Calculations on Zr substituting for Pd in kotulskite (PdTe) (space group P63/mmc) (1 in 16) with SevenNet-0 (machine-learned potential) yield a substitutional energy of -1.35 eV.

With r²SCAN, we obtain for Sr at the Nb position (Sr$_{Nb}$) in β-Nb$_{2}$C (1 of 18 replaced) a substitutional energy of 4.80 eV.